Simulation summary

r2SCAN gives tetragonal CeNF [P4/nmm] a mass density of 6.55 g/cm^3, a decomposition energy (negative if stable) of -60 meV/atom and an atomization energy per atom of 6.06 eV per atom. PBE gives orthorhombic PdY2La [Pnma] an enthalpy of formation of -0.45 eV per atom. r2SCAN+rVV10 predicts that TaO2Cl [P4/mmm] has a net magnetic moment μ of 0.00 Bohr magnetons per atom. r2SCAN gives hexagonal Pb3Zr5P [P6_3/mcm] a net magnetic moment μ of 0.00 Bohr magnetons per atom. Experiment gives Mn0.5Cr0.5O2 (alloy, orthorhombically distorted rutile, CaCl2 type, Pnnm) a saturation moment per atom of 0.107 μB. PBE+U gives orthorhombic manganese(II) chromate [Cmcm] a maximum magnetic moment on an individual atom of 4.17 μ_B, a saturation magnetic polarisation Js of 0.00 T and an energy of the lowest non-ferromagnetic order relative to the ferromagnetic state of -1 meV per magnetic atom. r2SCAN predicts that monoclinic Sr2AsCl [P2_1/c] has a calculated E_gap of 2.40 eV. r2SCAN predicts that monoclinic MnCoNiSe3 [Cc] has a V/N of 21.8 A^3/atom. r2SCAN predicts that orthorhombic Na5SbS4 [Cmc2_1] has a calculated minimum direct energy gap of 2.81 eV. r2SCAN predicts that orthorhombic In3Ni2Tm [Imm2] has an enthalpy of formation of -0.25 eV per atom. a learned potential (on structures that it relaxed and DFT didn't) predicts that Li2YScO4 [P2/c] (ion: O, by: vacancy, directions: 1) has an O vacancy migration barrier along the lowest-energy path (machine-learning potential) of 1.40 eV. r2SCAN+rVV10 predicts that BrF2 [P1] has an enthalpy of formation of -0.80 eV per atom. HSE06 predicts that LuCrO3 [R3c] has a redshift of the HSE06 gap Eg upon FM alignment of the moments of 0.43 eV and a HSE06 band gap Eg for ferromagnetic ordering of 4.18 eV. HSE06 gives Li2Mg4GeAs2 [P-3m1] a calculated E_gap of 1.04 eV. r2SCAN gives orthorhombic FeNa2S2 [Ibam] a net magnetic moment μ of 0.00 Bohr magnetons per atom. r2SCAN+U predicts that cubic Ni7O8 [Fm-3m] (species: O2) has an energy cost of O2 loss of 0.45 eV per molecule and a mass of O2 liberated in step 1 per unit mass of starting material of 3.0 %. r2SCAN gives trigonal PdNi3Te4 [P-3m1] a mass density of 8.60 g/cm^3, a decomposition energy (negative if stable) of 54 meV/atom, an atomization energy per atom of 3.58 eV per atom and a density of states at the Fermi level of 0.60 per eV per atom. r2SCAN+rVV10 predicts that rhombohedral CdPbS2 [R-3m] has a net magnetic moment μ of 0.00 Bohr magnetons per atom. HSE06 predicts that orthorhombic CuYPbSe3 [Cmcm] has a calculated E_gap of 2.03 eV. In experiments on AuCu (tetra-auricupride, P4/mmm), the density is 15.03 g/cm³. r2SCAN gives L10 AuCu a mass density of 14.89 g/cm^3, a decomposition energy (negative if stable) of -24 meV/atom, an atomization energy per atom of 3.71 eV per atom and a density of states at the Fermi level of 0.28 per eV per atom. r2SCAN gives orthorhombic CoMnB [Fmmm] a V/N of 9.1 A^3/atom. HSE06 predicts that orthorhombic sodium ozonide [Imm2] has a maximum magnetic moment on an individual atom of 0.31 μ_B, a saturation magnetic polarisation Js of 0.00 T and an energy of the lowest non-ferromagnetic order relative to the ferromagnetic state of -3 meV per magnetic atom. HSE06 gives tetragonal In2AgNaTe4 [I-4] a calculated E_gap of 1.48 eV. optB86b-vdW gives A7 P [R-3m] a net magnetic moment μ of 0.00 Bohr magnetons per atom. r2SCAN gives tetragonal Mn2LaSiP [I4mm] an enthalpy of formation of -0.82 eV per atom.